r²SCAN gives the O-S pair (O off-centre on a vacant Ir site and S off-centre on a vacant Ir site) in iridium (Fm-3m) (supercell of 108 sites, O and S 3.86 Å apart on sites 3.85 Å apart, no host atom adjacent to both, 3 Ir around O, 4 Ir around S) (remark: this method missed its lab check on indium's pairs in Cu and Ag; may include binding to the vacancies beside the guests) a binding energy (positive for attraction) of 0.186 eV.

RPBE on rescaled r2SCAN geometries gives the Co-N pair (Co on Al's site and interstitial N) in aluminum (Fm-3m) (4.30 Å pair in a 108-site cell, 1 host atom common to both first shells, N–Al coordination number 4) (remark: not checked against measurements; may not be converged with the k-mesh) a binding energy (positive for attraction) of 0.008 eV.

RPBE on rescaled r2SCAN geometries gives the Ni-F pair (Ni on Cu's site and F on Cu's site) in copper (Fm-3m) (108-site cell, d_pair = 2.09 Å, site-to-site distance 2.53 Å, 4 host neighbors in common) (remark: the same calculation in r2SCAN missed its lab check on indium's pairs in Cu and Ag) a binding energy (positive for attraction) of -0.128 eV.

r2SCAN+rVV10 predicts that single Ga atom on S-deficient freestanding monolayer 1T-ZrS2, with a closest pair of S atoms removed from the top and bottom surfaces (remark: this method missed its lab check; the empty opening is metastable) has an E_ads at the most favorable site, referenced to the isolated atom, positive for binding of 2.36 eV, an energy at the most stable site relative to bulk Ga of 0.67 eV and an energy at the most stable site relative to an adatom on the pristine sheet of 0.12 eV.

RPBE on rescaled r2SCAN geometries gives the Mn-O pair (Mn on Mo's site and interstitial O) in molybdenum (Im-3m) (separated by 3.24 Å, 2 host atoms adjacent to both, 4 Mo around O, 108-site supercell) (remark: not checked against measurements; the functionals find different magnetic states) a binding energy (positive for attraction) of 0.163 eV.

r2SCAN+rVV10 gives one Ti atom on free-standing pristine monolayer h-BN, at 6% biaxial tension (remark: this method missed its lab check) an E_ads at the most favorable site, referenced to the isolated atom, positive for binding of 1.17 eV, a transition-state energy for penetration relative to the free atom of 1.86 eV, an energy at the most stable site relative to bulk Ti of 3.70 eV and an E_f of the penetration transition state (μ_Ti = bulk Ti) of 6.74 eV.

RPBE on rescaled r2SCAN geometries predicts that the Cu-N pair (Cu on Ru's site and interstitial N) in ruthenium aluminide (Pm-3m) (isostructural with CsCl, 108 atomic sites per supercell) (remark: not checked against measurements) has a binding energy of the lowest-energy configuration found (positive = attractive) of -0.062 eV.

r2SCAN+rVV10 gives one Mn atom on free-standing monolayer 1H-MoSe2 with two neighbouring empty Se columns (remark: this method missed its lab check) an E_ads at the most favorable site, referenced to the isolated atom, positive for binding of 3.69 eV, an energy at the most stable site relative to bulk Mn of -0.24 eV and an energy at the most stable site relative to an adatom on the pristine sheet of -2.81 eV.

RPBE-D3(0) on r2SCAN+rVV10 geometries gives one Se atom on free-standing monolayer h-BN with a six-atom hole (one ring) (remark: barely checked against measurements) an adsorption energy E_ads at the most favourable site (referenced to the free atom, positive means bound) of 5.34 eV and an energy relative to an adatom on the pristine sheet, at its deepest site of -4.93 eV.

r²SCAN gives the Al-Al pair (Al on Si's site) in nickel monosilicide (Pnma) (MnP-type structure, 96-site supercell, pair separation 3.85 Å, lattice-site separation 3.80 Å, 2 shared host neighbors) (remark: not checked against measurements) a binding energy (positive for attraction) of -0.042 eV.

rev-vdW-DF2 on r2SCAN+rVV10 geometries predicts that lone sodium adatom on suspended monolayer 1H-MoSe2 with one Mo vacancy and its entire first Se coordination shell of six atoms also vacant (remark: the same calculation in r2SCAN+rVV10 missed its lab check; the empty opening is metastable) has an E_ads at the most favorable site, referenced to the isolated atom, positive for binding of 2.98 eV, a transition-state energy for penetration relative to the free atom of -2.63 eV, an energy at the most stable site relative to an adatom on the pristine sheet of -2.11 eV and an energy of the penetration transition state referenced to the adatom on the pristine sheet of -1.76 eV.

HSE06-D3(BJ) on r2SCAN+rVV10 geometries predicts that P/1H-WS2 (one P atom, free-standing monolayer, one top-side V_S) (remark: barely checked against measurements) has an adsorption energy E_ads at the most favourable site (referenced to the free atom, positive means bound) of 5.01 eV and an energy relative to an adatom on the pristine sheet, at its deepest site of -4.33 eV.

RPBE on rescaled r2SCAN geometries predicts that the Al-N pair (Al on Ru's site and interstitial N) in Ru (P63/mmc) (96-site supercell, 3.36 Å apart, sharing 3 host neighbours, N beside 6 Ru) (remark: not checked against measurements; the interaction reaches far, so further shells and periodic images may matter) has a binding energy (positive for attraction) of 0.173 eV.

HSE06+rVV10 on r2SCAN+rVV10 geometries predicts that single Fe atom on freestanding monolayer 1H-MoSe2 with one Mo and three adjacent Se atoms removed from the upper face (remark: the same calculation in r2SCAN+rVV10 missed its lab check) has an E_ads at the most favorable site, referenced to the isolated atom, positive for binding of 4.24 eV, a transition-state energy for penetration relative to the free atom of -4.12 eV, an energy at the most stable site relative to an adatom on the pristine sheet of -3.50 eV and an energy of the penetration transition state referenced to the adatom on the pristine sheet of -3.39 eV.

r²SCAN gives the C-F pair (interstitial C and interstitial F) in copper dialuminide (I4/mcm) (θ-phase supercell with 96 lattice sites, C–F distance 3.85 Å, 1 shared host neighbour, 5 Al around C and 2 around F) (remark: not checked against measurements; the interaction reaches far, so further shells and periodic images may matter) a binding energy (positive for attraction) of 0.211 eV.

r2SCAN+rVV10 gives one Cs atom on free-standing monolayer GaS with one S vacancy in the upper face (remark: this method missed its lab check) an E_ads at the most favorable site, referenced to the isolated atom, positive for binding of 2.58 eV, a transition-state energy for penetration relative to the free atom of 2.74 eV, an energy at the most stable site relative to bulk Cs of -1.80 eV, an E_f of the penetration transition state (μ_Cs = bulk Cs) of 3.52 eV, an energy at the most stable site relative to an adatom on the pristine sheet of -1.10 eV and an energy of the penetration transition state referenced to the adatom on the pristine sheet of 4.22 eV.

HSE06+rVV10 on r2SCAN+rVV10 geometries gives one Mn atom on free-standing monolayer h-BN with a single B vacancy, at 4% biaxial tension (remark: the same calculation in r2SCAN+rVV10 missed its lab check) an E_ads at the most favorable site, referenced to the isolated atom, positive for binding of 8.00 eV, a transition-state energy for penetration relative to the free atom of -7.88 eV, an energy at the most stable site relative to an adatom on the pristine sheet of -7.83 eV and an energy of the penetration transition state referenced to the adatom on the pristine sheet of -7.71 eV.

rev-vdW-DF2 on r2SCAN+rVV10 geometries predicts that single Ru atom on freestanding pristine monolayer PtS2 in the 1T phase (remark: the same calculation in r2SCAN+rVV10 missed its lab check; may not be converged; at its deepest site the atom has taken the place of one Pt, which it pushed off) has an E_ads at the most favorable site, referenced to the isolated atom, positive for binding of 4.63 eV.

r2SCAN+rVV10 predicts that one Zr atom on free-standing 1H-MoS2 single layer with one column of S (upper and lower) substituted by O (remark: this method missed its lab check; a lower state that displaces an atom of the sheet isn't counted) has an E_ads at the most favorable site, referenced to the isolated atom, positive for binding of 4.11 eV, an energy at the most stable site relative to bulk Zr of 1.85 eV and an energy at the most stable site relative to an adatom on the pristine sheet of -1.15 eV.

RPBE on r2SCAN+rVV10 geometries gives single Cs atom on Se-deficient freestanding monolayer 1T-HfSe2, with a closest pair of Se atoms removed from the top and bottom surfaces (remark: the same calculation in r2SCAN+rVV10 missed its lab check; the empty opening is metastable) an E_ads at the most favorable site, referenced to the isolated atom, positive for binding of 2.13 eV, a transition-state energy for penetration relative to the free atom of 1.10 eV, an energy at the most stable site relative to an adatom on the pristine sheet of 0.19 eV and an energy of the penetration transition state referenced to the adatom on the pristine sheet of 3.42 eV.

RPBE-D3(0) on r2SCAN+rVV10 geometries gives one Cl atom on free-standing monolayer h-BN with a six-atom hole (one ring) (remark: barely checked against measurements) an adsorption energy E_ads at the most favourable site (referenced to the free atom, positive means bound) of 3.69 eV, a relative energy at the most stable site, ½ Cl2 reference of -2.39 eV and an energy relative to an adatom on the pristine sheet, at its deepest site of -3.07 eV.

rev-vdW-DF2 on r2SCAN+rVV10 geometries predicts that a free-standing graphene sheet with one Se atom on it and a V_6 pore (one missing hexagon) whose 6 edge atoms are replaced by O (remark: barely checked against measurements) has an adsorption energy E_ads at the most favourable site (referenced to the free atom, positive means bound) of 1.36 eV.

PBEsol on rescaled r2SCAN geometries gives the Ru-O pair (Ru on Co's site and interstitial O) in cobalt (Fm-3m) (separated by 2.03 Å, 4 host atoms adjacent to both, 5 Co around O, 108-site supercell) (remark: not checked against measurements) a binding energy (positive for attraction) of -0.111 eV.

r2SCAN+rVV10 predicts that single Ir atom on freestanding pristine monolayer PtS2 in the 1T phase (remark: this method missed its lab check; at its deepest site the atom has taken the place of one Pt, which it pushed off) has an E_ads at the most favorable site, referenced to the isolated atom, positive for binding of 4.70 eV and an energy at the most stable site relative to bulk Ir of 2.88 eV.